Computed values

Crystal  Case  Theory  Remark  Result
clean a-Al2O3 slab  Cl atom (in Cl3Zr; bonded to Zr; one of 2 alike) of reacted ZrCl4 (split into Cl3Zr (on Al and O) and Cl (on Al)), adsorption density 0.90 nm⁻²  HSE06 ΔSCF on r2SCAN+rVV10 geometries  not checked against measurements; one small patch, and a learned potential made the glass; other products may be lower  chemical shift ΔEb of the chlorine 2p3/2 binding energy relative to chlorine bonded to zirconium in ZrCl4 vapour -1.08 eV
fluorinated bixbyite Y2O3(111) at a bridging F coverage of 3.1 nm⁻²  Cl atom (bonded to 2 Y of the surface) of reacted SiMe3Cl (split into C3H9Si (on O) and Cl (on Y)), adsorption density 0.52 nm⁻²  r2SCAN ΔSCF on r2SCAN+rVV10 geometries  not checked against measurements; other products may be lower  Cl 2p3/2 core-electron binding energy (CEBE) shift referenced to Cl attached to Si in an isolated Si(CH3)3Cl molecule -2.39 eV; initial-state part of the Cl 2p3/2 shift (relative to Cl bonded to Si in gaseous SiMe3Cl) -1.02 eV; final-state (screening) part of the Cl 2p3/2 shift (relative to Cl bonded to Si in gaseous SiMe3Cl) -1.37 eV
Ir(111), with a quarter layer of O in fcc hollows (2×2)  Cl atom (bonded to Si) of intact adsorbed SiMe2Cl2, coverage 0.98 per nm²  r2SCAN ΔSCF on r2SCAN+rVV10 geometries  not checked against measurements; at best metastable, as a reacted form is lower; the hole is probably overscreened in this small cell  core-level Cl 2p3/2 binding-energy shift (relative to Cl bonded to Si in gaseous SiMe2Cl2, after adding the adsorbate-free surface's work function) -0.36 eV; final-state (screening) part of the Cl 2p3/2 shift (relative to Cl bonded to Si in gaseous SiMe2Cl2, after adding the adsorbate-free surface's work function) -1.30 eV
clean (0001) surface of β-Si3N4  Cl atom (in Cl2Si; bonded to Si, and to Si of the surface) of the adsorbed product of the step SiCl3* → SiCl2* + Cl* (earlier: Si2Cl6 dissociates at its bond to SiCl3; SiCl3 = trichlorosilyl), adsorption density 0.67 nm⁻²  r2SCAN ΔSCF on r2SCAN+rVV10 geometries  not checked against measurements; the surface is metastable, as it has a lower form; the product may have lower forms  chemical shift ΔEb of the chlorine 2p3/2 binding energy relative to chlorine bonded to silicon in Si2Cl6 vapour -0.61 eV; initial-state contribution to the chlorine 2p3/2 chemical shift from chlorine bonded to silicon in Si2Cl6 vapour 0.87 eV; Cl 2p3/2 BE shift due to final-state effects, referenced to Cl bound to Si in Si2Cl6 vapor -1.48 eV
bare Pt(111)  Cl atom (bonded to 3 Pt of the surface) of the adsorbed product of the step SiCl4 → SiCl3* + Cl*, coverage 0.94 per nm²  r2SCAN ΔSCF on r2SCAN+rVV10 geometries  not checked against measurements; the program warned about the relaxation's electronic state; the product may have lower forms  Cl 2p3/2 binding energy shift relative to Cl bonded to Si in gas-phase SiCl4 (work function of the adsorbate-free surface added) -2.51 eV; Cl 2p3/2 BE shift, initial-state part (adsorbate-free surface WF added, reference: Cl bonded to Si in gas-phase SiCl4) 1.30 eV; Cl 2p3/2 BE shift due to final-state effects, referenced to Cl bound to Si in SiCl4 vapor (WF of the adsorbate-free surface added to the BE) -3.81 eV
buckled-dimer Si0.5Ge0.5(100)p(2×2) surface without adsorbates  Cl atom (in ClH2Si; bonded to Si) of reacted SiH2Cl2 (split into ClH2Si (on Ge) and Cl (on Si)), adsorption density 0.82 nm⁻²  HSE06 ΔSCF on r2SCAN+rVV10 geometries  not checked against measurements; one random arrangement of the alloy; other products may be lower  chemical shift ΔEb of the chlorine 2p3/2 binding energy relative to chlorine bonded to silicon in SiH2Cl2 vapour -1.91 eV
OH-terminated m-HfO2(-111) (terminal OH: 2.3 nm⁻², bridging OH: 2.3 nm⁻²)  Cl atom (bonded to Hf of the surface; accepting an H bond from O) of reacted GeCl4 (split into Cl3Ge (on Hf and O) and Cl (on Hf)), adsorption density 0.76 nm⁻²  r2SCAN ΔSCF on r2SCAN+rVV10 geometries  not checked against measurements; other products may be lower  chemical shift ΔEb of the chlorine 2p3/2 binding energy relative to chlorine bonded to germanium in GeCl4 vapour -3.63 eV; initial-state contribution to the chlorine 2p3/2 chemical shift from chlorine bonded to germanium in GeCl4 vapour -2.46 eV; Cl 2p3/2 BE shift due to final-state effects, referenced to Cl bound to Ge in GeCl4 vapor -1.17 eV
clean (10-10) surface of AlN  Cl atom (bonded to Si, and to Al of the surface; one of 2 alike) of intact adsorbed Si2Cl6, adsorption density 1.08 nm⁻²  PBEsol ΔSCF on r2SCAN+rVV10 geometries  not checked against measurements; at best metastable, as a reacted form is lower  chemical shift ΔEb of the chlorine 2p3/2 binding energy relative to chlorine bonded to silicon in Si2Cl6 vapour -0.31 eV
bare wurtzite ZnO(10-10)  Cl atom (bonded to Hf, and to Zn of the surface; one of 4 alike) of intact adsorbed HfCl4, coverage 0.75 per nm²  r2SCAN ΔSCF on r2SCAN+rVV10 geometries  not checked against measurements  chemical shift ΔEb of the chlorine 2p3/2 binding energy relative to chlorine bonded to hafnium in HfCl4 vapour -1.80 eV; initial-state contribution to the chlorine 2p3/2 chemical shift from chlorine bonded to hafnium in HfCl4 vapour -0.46 eV; Cl 2p3/2 BE shift due to final-state effects, referenced to Cl bound to Hf in HfCl4 vapor -1.34 eV
(101) face of alpha-cristobalite SiO2 carrying 4.9 hydroxyls per square nanometre as single silanols  Cl atom (in Cl2H2O2V; bonded to V; accepting an H bond from O) of the adsorbed product of the step O-VOCl2* + H2O → O-VCl2(OH)2* (earlier: VOCl3 binds at O-H and loses Cl as HCl), adsorption density 0.61 nm⁻²  r2SCAN ΔSCF on r2SCAN+rVV10 geometries  not checked against measurements; the product may have lower forms  chemical shift ΔEb of the chlorine 2p3/2 binding energy relative to chlorine bonded to vanadium in VOCl3 vapour -2.09 eV; initial-state contribution to the chlorine 2p3/2 chemical shift from chlorine bonded to vanadium in VOCl3 vapour -1.37 eV; Cl 2p3/2 BE shift due to final-state effects, referenced to Cl bound to V in VOCl3 vapor -0.72 eV
adsorbate-free Ge(100) with buckled Ge-Ge dimers in a p(2×2) arrangement  Cl atom (bonded to Si, and to Ge of the surface) of intact adsorbed Si2Cl6, adsorption density 0.78 nm⁻²  HSE06 ΔSCF on r2SCAN+rVV10 geometries  not checked against measurements; at best metastable, as a reacted form is lower  chemical shift ΔEb of the chlorine 2p3/2 binding energy relative to chlorine bonded to silicon in Si2Cl6 vapour -2.07 eV